Crystal & Symmetry & Functional & Colour CIELAB (L*) & Colour CIELAB (a*) & Colour CIELAB (b*) & Colour CIELAB (C*) \\
\hline
Zr$_2$Ir$_5$AlB$_2$ & P4/mbm & DFT (r2SCAN) & 75 & -3 & 2 & 3 \\
YNiAl$_2$ & Cmcm & DFT (r2SCAN) & 78 & -2 & 3 & 4 \\
Sr$_3$Ru$_2$Sn$_7$ & Cmmm & DFT (r2SCAN) & 74 & 0.00 & -1 & 1 \\
AgBi3 & Imm2 & r²SCAN+rVV10 & 87 & -3 & 3 & 4 \\
NbNi$_2$B$_2$ & I4/mmm & DFT (r2SCAN) & 79 & -2 & 9 & 10 \\
ordered Mg$_{1.5}$Zn$_{4.5}$Ag & Immm & DFT (r2SCAN) & 91 & 0.00 & 2 & 2 \\
Pd$_8$AuAl$_2$ & C2/m & DFT (r2SCAN) & 82 & 1 & 5 & 5 \\
CaMg$_2$Pd$_2$Sn$_2$ & R-3m & DFT (r2SCAN) & 70 & 18 & 18 & 26 \\
Ca3YZr2N6 & C2/m & DFT (r2SCAN) & 60 & -3 & 9 & 10 \\
NiIr$_2$Pd & R-3m & DFT (r2SCAN) & 89 & 2 & 3 & 4 \\
NiP$_4$ & P2$_1$/c & DFT (r2SCAN) & 67 & 1 & -6 & 6 \\
Zr$_2$Ir$_5$Ga & Pbam & DFT (r2SCAN) & 78 & -1 & -2 & 2 \\
UGeSe & I4/mmm & DFT (r2SCAN) & 68 & 4 & 6 & 7 \\
Mg$_2$ZnIn$_8$ & P4/mmm & DFT (r2SCAN) & 95 & 0.00 & 0.00 & 0.00 \\
NbRh$_6$Ga$_5$ & Immm & DFT (r2SCAN) & 78 & -2 & 1 & 3 \\
Sc$_5$Pd$_6$In & Immm & DFT (r2SCAN) & 69 & 7 & 14 & 15 \\